Calculated properties

With DFT (PBEsol), we obtain for the band of the wag of CH2 bonded to C and N (mixed with the umbrella of CH3 bonded to C; 2 modes per cell) at the reacting site before the step N-Hf(NH2)(NEtMe)2* + NH3 → N-Hf(NH2)2(NEtMe)* + HNEtMe (earlier: Hf(NEtMe)4 binds at N-H and loses NEtMe as HNEtMe, then NH3 replaces the grafted group's NEtMe with NH2, releasing HNEtMe) on β-Si3N4(0001) with 6.0 NH2 and 6.0 NH per nm² (1.5 nm² cell) (remark: such values missed their lab check in r2SCAN+rVV10) a harmonic band position averaged over modes with intensities as weights of 1330 cm⁻¹.
Calculations on Ni(CH3CH(CH2)NCHCHNCH(CH3)CH3) on the Al-terminated NiAl(100) surface with rev-vdW-DF2 (remark: this method missed its lab check) yield a formation energy relative to Ni(s), CH4(g), NH3(g) and H2(g) of 4.09 eV.
With HSE06 on r²SCAN+rVV10 geometries, we obtain for rock salt GaN with Mg on 8.33% of the cation sites and Ta on 4.17% of the cation sites (stress-free, one quasi-random Ga42Mg4Ta2N48 cell) (remark: this method missed its lab check) a computed electronic band gap (counting any defect levels) of 2.4 eV.
Calculations on a P atom occupying an O lattice site (P_{O}) in rutile tin(IV) oxide (N↑ − N↓ equivalent to 1 μB at q = +4 and 0 μB at q = +3) with HSE06 hybrid DFT (remark: it has rearranged away from the named sites; one charge is never the lowest (negative U); the same atoms are lower as another defect; an unsure charge correction) yield a (4+/3+) charge transition level above the VBM of 2.45 eV and a (4+/3+) charge transition level below the CBM of 0.41 eV.
With r²SCAN molecular dynamics, we obtain for the recoil ejection of Mo from the surface of bare β-Mo2N(001) (kick along the outward normal to the Mo atom, which has 2 Mo-N bonds to the surface and lies 0.43 Å below the highest atom, 1.44 nm² cell at 0 K, one trajectory after a recoil of 7.835 eV) a largest force drawing Mo back toward the surface of 3.22 eV/Å, a height of the Mo atom above its initial position when the force peaks of 1.44 Å, an exit angle relative to the surface normal as the molybdenum breaks free of 0 deg, a parallel kinetic energy E_∥ of Mo on clearing the surface of 0.00 eV, a slab KE as Mo clears the surface of 0.45 eV and a maximum displacement magnitude among slab atoms when the Mo recoil has just cleared the surface of 0.24 Å.
With rev-vdW-DF2, we obtain for an ordered monolayer of the phosphonic acid C11H25O3P (R-PO(OH)2 → RPO3H* + ½ H2, R = undecyl) on bare Ta(110) (3.72 molecules per nm², 2 per cell) (remark: this kind of calculation missed its lab check; such changes were mostly too negative) a ΔΦ of -2.36 eV.
With r²SCAN-D4//ωB97X-D3(BJ), we obtain for the product complex of the gas-phase protolysis Mo(CH2CHCH2)Cp(CO)2 + HBr → MoCpBr(CO)2 + CH3CHCH2 (spin singlet) (remark: not checked against measurements) a relative enthalpy ΔH at 298 K (isolated reactants taken as zero) of -81.4 kJ mol⁻¹.
Calculations on the gas-phase protolysis Al(CH3CH(CH3)O)(CH3)2 + CH3CH2OH → Al(CH3CH(CH3)O)(CH3CH2O)(CH3) + CH4 with ωB97X-D3(BJ) yield a ΔS of reaction at 1 bar and 298 K of -43.5 J/(mol K) and a zero-point vibrational energy contribution to the heat of reaction of 1.1 kJ mol⁻¹.
Calculations on an O atom (bonded to 2 Ga and 1 Zn; 3.32 Å from the defect) at interstitial H (charge +1; as a hydroxyl; nearest metals Zn at 2.4 Å, In at 2.5 Å, Zn at 2.5 Å, Ga at 2.6 Å and Zn at 2.7 Å) in amorphous mixed oxide of indium, gallium and zinc in the atomic proportions 3:2:1 with r2SCAN meta-GGA (remark: not checked against measurements; a learned potential made the glass; without the cell's charged background, about 0.2 eV higher per unit of positive charge; with the core hole its sign may differ) yield an initial-state O 1s core-level shift (CLS) from the mean O binding energy in the defect-free film of 0.25 eV and an initial-state ΔBE(O 1s) vs. the same atom without the defect of 0.12 eV.
With r2SCAN meta-GGA, we obtain for Cu at the bcc Mo Σ11 (113)[1-10] symmetric tilt boundary (most stable site, solute coverage of 1 atom per 0.99 nm²) a shortest Cu-Mo distance from the solute of 2.49 Å, a Q_Bader(Cu solute) of -0.65 e and a Voronoi cell volume of the Cu solute of 14.3 Å³.
Calculations on a substitutional Tc atom (Tc_{Ge}) in germanium-I (N↑ − N↓ equivalent to 1 μB at q = 0 and 0 μB at q = -1) with HSE06 hybrid DFT (remark: such energies were too low in their lab check) yield an E_em^vert (e⁻ capture, initial q = 0) of 0.63 eV, a vertical excitation energy from the defect level to the CBM, initial charge state -1 of 0.75 eV and a vertical optical transition energy for hole ionization at q = 0 of 0.16 eV.
Calculations on Cl diffusion along the Σ3(111)[1-10] symmetric tilt GB in fcc Cu with r2SCAN meta-GGA (remark: this method missed its lab check) yield a relative energy of substitutional Cl, referenced to the most stable Cl state there of 0.00 eV and a relative stability of the Cl_Cu–V_Cu pair (energy above the most stable Cl state there) of 0.26 eV.
Calculations on the reaction 1/2 H2(g) → H(surface) on initially bare Si0.5Ge0.5(100), with buckled dimers (p(2×2)), after adsorbing 6.5 H per nm² (1.23 nm² cell) with HSE06//r²SCAN+rVV10 (remark: r2SCAN+rVV10 missed its lab check on metals; one random arrangement of the alloy) yield an average ΔE of reaction over the coverage range from zero to the present coverage of -0.85 eV and an incremental reaction energy, averaged from 4.9 per nm² up to this coverage of -0.90 eV.
With r²SCAN on HSE06 geometries, we obtain for a Ca–Y defect pair (Ca_{Al}–Y_{Al}) in 2H-aluminium nitride (charge +1, spin 1, about Cs symmetry, nucleus: N with 4 Al at 1.85 to 1.90 Å, 2.79 Å from the atom with the most spin, mean of 2 alike) a net unpaired spin inside the atomic Voronoi polyhedron of 0.069 electrons.
Calculations on the reaction Hf(OCH3)3* + F* + Si(CH3)3(OCH3)(g) → Hf(OCH3)4* + SiF(CH3)3(g) at the added Hf atom (originally bonded to 6 F) on HfF4(100) carrying one additional HfF4 formula unit (cell area 1.52 nm²) with rev-vdW-DF2//r²SCAN+rVV10 (remark: not checked against measurements) yield a reaction energy ΔE for taking up the ligand of 0.03 eV.
Calculations on an O atom (bonded to 2 Ga and 1 Zn; to 1 Ga and 2 Zn without the defect; 2.63 Å from the defect) at an O vacancy holding one H (charge -1; as H on metal; the missing O was bonded to 1 Ga and 2 Zn; nearest metals Zn at 1.4 Å, Ga at 1.6 Å, Zn at 2.3 Å, Zn at 3.2 Å and Zn at 3.3 Å) in amorphous gallium-zinc oxide (1:2 Ga:Zn) with r2SCAN meta-GGA (remark: not checked against measurements; a learned potential made the glass; metals trap two of the electrons, and in HSE06 such forms are almost never as stable as charge +1; without the cell's charged background, about 0.2 eV higher per unit of positive charge; with the core hole its sign may differ) yield an initial-state O 1s core-level shift (CLS) from the mean O binding energy in the defect-free film of -0.42 eV and an initial-state ΔBE(O 1s) vs. the same atom without the defect of 0.07 eV.
With RPBE//rev-vdW-DF2, we obtain for the reaction (MeCp)* + O* → cyclo[C(CH2)CHCHCHCH]* + OH* on Rh(100) an E_a relative to separately adsorbed reactants of 0.84 eV.
With HSE06+D3(BJ), we obtain for a dangling bond on twofold Hf-coordinated O with H added near the interface between amorphous HfO2 and a MoS2 monolayer (distance from interface 1 into the amorphous HfO2: 1.2 Å) (remark: one site in one model; a lower structure may be missing; not checked against measurements) a binding energy (positive if bound) relative to interstitial H 5.4 Å into the amorphous HfO2 (Fermi level at the VBM of monolayer MoS2) of -0.19 eV, a binding energy (positive if bound) relative to interstitial H 5.4 Å into the amorphous HfO2 (Fermi level at mid-gap of monolayer MoS2) of 0.39 eV and a binding energy (positive if bound) relative to interstitial H 5.4 Å into the amorphous HfO2 (Fermi level at the CBM of monolayer MoS2) of 0.39 eV.
Calculations on Al in an interstitial position (Al_{i}) in α-gallium sesquioxide (charge state +3, free-carrier scattering neglected, defect concentration 1 × 10²⁰ cm⁻³, directionally averaged) with r²SCAN + T-matrix and Boltzmann transport (remark: this method missed its lab check on dopants that give free carriers; the defect's scattering is probably a little low) yield a lattice thermal conductivity κ_L at room temperature for a boundary mean free path of 20 nm of 4.80 W/mK, a lattice thermal conductivity κ_L at room temperature for a boundary mean free path of 100 nm of 6.85 W/mK and a lattice thermal conductivity κ_L at room temperature for a boundary mean free path of 1000 nm of 9.90 W/mK.
Calculations on a short-circuited capacitor of tetragonal P4mm PbZr0.5Ti0.5O3(001) with TiC(001) electrodes (17 cation planes thick, ending in PbO, ordered alloy, rock-salt TiC strained to fit the film, abrupt single-domain model) with PBEsol on r²SCAN+rVV10 geometries (remark: not checked against measurements; the electrode is strained by up to 7.7%; a band edge is near the Fermi level in r2SCAN+rVV10, so carriers may spill into the film) yield an E_⊥ in the film (normal to the film plane, negative if opposing P) of -3.9 MV/cm.
Calculations on the recoil ejection of N from the surface of bare θ-TaN(0001), ending in Ta (N sitting 1.47 Å below the top atom, 6-fold coordinated to substrate Ta, kicked straight out along the normal, lateral cell area 0.89 nm², 0 K) with PBEsol on r²SCAN geometries (remark: not checked against measurements) yield an unrelaxed removal energy of neutral N (all atoms fixed) of 9.93 eV.
Calculations on one impact of a neutral 5 eV H atom on bare MgO(100) surface (incident along the normal, aimed at a point 0.1 Å from the highest Mg atom, on a line that passes 0.10 Å from Mg at the top and 0.09 Å from O 2.1 Å below the top, slab at 0 K) with r²SCAN molecular dynamics (remark: not checked against measurements; one trajectory, not a mean) yield a substrate broken-bond count (final state) of 0.00.
Calculations on one O atom captured by the Si monovacancy in zirconium disilicide (Cmcm, No. 63) (lowest-energy Si site, O coordinated by 1 Si and 2 Zr) with PBEsol on rescaled r²SCAN geometries (remark: not checked against measurements) yield an interstitial O–vacancy binding energy without zero-point correction (positive = attractive) of 1.27 eV and an O–vacancy binding energy (relative to interstitial O, positive for attraction, with r2SCAN ZPE correction) of 1.29 eV.
Calculations on Be on Ga's site next to Sc on Ga's site in wurtzite GaN (P63mc) (charge -1, atom: Be with 4 N at 1.79 to 1.88 Å, part of the defect) with r²SCAN ΔSCF (remark: such values missed their lab check, which had only other elements; functionals differ on Be's initial-state shifts) yield an initial-state contribution to the Be 1s core-level shift relative to substitutional Be on the Ga site in charge state -1 of -0.03 eV and a final-state contribution to the Be 1s core-level shift relative to Be on the Ga site in charge state -1 of 0.00 eV.
With r2SCAN meta-GGA, we obtain for a free-standing 0.78 nm diameter [110] nanowire of W2N (I41/amd) (24 atoms per repeat, as W16N8) (remark: partly reconstructed from the ideal cut; magnetic here, unlike the bulk, perhaps spuriously) a mean change in bond length after relaxation, relative to the as-cut structure of 1.5 % and a maximum transverse internuclear separation d_max in the wire of 7.3 Å.
With HSE06 hybrid DFT, we obtain for an oxygen–silicon divacancy (v_{O}–v_{Si}) in zirconium(IV) silicate (I41/amd, No. 141) (charge -1, spin 1/2, about C1 symmetry, nucleus: Zr with 8 O at 2.07 to 2.28 Å, 2.07 Å from the atom with the most spin) (remark: this charge is never the stable one) a ⁹¹Zr quadrupole coupling constant C_Q of -28.1 MHz, a η_Q of 0.88, a net unpaired spin inside the atomic Voronoi polyhedron of -0.005 electrons, a s contribution to the site's PAW-sphere spin magnetisation of -0.001 electrons, an atomic p spin population ρ_p (PAW sphere) of 0.001 electrons and a d contribution to the site's PAW-sphere spin magnetisation of -0.006 electrons.
With r²SCAN ΔSCF on r²SCAN+rVV10 geometries, we obtain for a surface Hf atom (bonded to 6 O, and to S of the adsorbate; 2.0 Å below the adsorbate-free surface's top heavy atom) beside intact adsorbed EtSH on hydroxylated monoclinic (-111) HfO2 with surface densities of 2.3 × 10¹⁴ cm⁻² terminal OH, 2.3 × 10¹⁴ cm⁻² bridging OH and 2.3 × 10¹⁴ cm⁻² H2O (0.76 nm⁻² coverage) (remark: its lab check passed, but had no case like this; its calibration, in a metal, may not carry over; less sure for a transition metal in a compound) a Hf 4f7/2 BE (vs. E_vac of the adsorbate-free surface, one-point calibration to experiment) of 21.04 eV.
With HSE06 on r²SCAN geometries, we obtain for an O atom (bonded to 1 In and 3 Zn at 1.90 to 2.08 Å) in amorphous indium-zinc oxide (1:2 In:Zn) (non-defective cell, melt-quench realization 6) (remark: such values missed their lab check; a learned potential made the glass) a ¹⁷O quadrupolar coupling constant C_Q of -2.60 MHz.
With r²SCAN ΔSCF on HSE06 geometries, we obtain for a Ga atom (bonded to 4 O at 1.82 to 1.92 Å; 3.4 Å from the defect's centre; 4.1 Å into the amorphous InGaZnO4 from the interface) at an O vacancy (charge +2; 2.4 Å into the amorphous InGaZnO4 from the interface) in a stack of non-crystalline HfO2 layer over a non-crystalline InGaZnO4 underlayer (remark: atoms' shifts narrowly missed their lab check; one small model of the interface; includes a wider rearrangement of the stack; atoms move off their sites) a defect-induced shift in the Ga 2p binding energy of the same atom of 0.54 eV.
With r²SCAN+rVV10, we obtain for the reaction Ga(C2H5)3(g) → Ga(C2H5)2* + C2H5* (dissociative adsorption; Ga(C2H5)2 goes to the N atom and C2H5 to the In atom) at two top atoms that face each other across a trough (bare In and bare N) on clean (10-10) face of InN (surface supercell of 1.61 nm²) a Bader charge of the reacting In atom at the transition state of 1.47 e, a Bader charge of the reacting N atom at the transition state of -1.53 e, a Bader charge of the reacting Ga atom at the transition state of 1.35 e and a Bader charge of the reacting C atom at the transition state of -0.48 e.
Calculations on a neutral Sb atom on Si's site in hydrogen-covered Si(001) (2×1 reconstruction, lateral strain +1.5%) (simulation cell of area 2.44 nm²) with r²SCAN+rVV10 (remark: its k-points omit Γ, so the gap may be too wide) yield a highest occupied level of the slab (with Sb in the top atomic layer, without that site's H, relative to vacuum) of -5.03 eV and a lowest unoccupied level of the slab (with Sb in the top atomic layer, without that site's H, relative to vacuum) of -3.77 eV.
With RPBE//r²SCAN+rVV10, we obtain for the etch step (*NH)(*O)SiF2 + HF(g) + HF(g) → (*NH)SiF3 + *OH + HF(g) (HF breaking the Si-O back bond, with a second HF as the proton's relay; once the site has reacted with 1 HF) on amorphous Si2N2O with 1.7 × 10¹⁴ NH2/cm², 3.4 × 10¹⁴ OH/cm² and 3.4 × 10¹⁴ NH/cm² (Si centre, initial d(Si–F) = 1.58, 1.60 Å, d(Si–O) = 1.62 Å, d(Si–N) = 1.68 Å, breaking the bond initially 1.62 Å long, 1.18 nm² cell) (remark: not checked against measurements; a proton is already shared or passed in the adsorbed state; one patch of a glass that a learned potential made; one site of one small amorphous model; the surface is metastable, as it has a lower form) a coadsorption energy E_coads of both reactant molecules (negative = bound) of -1.04 eV.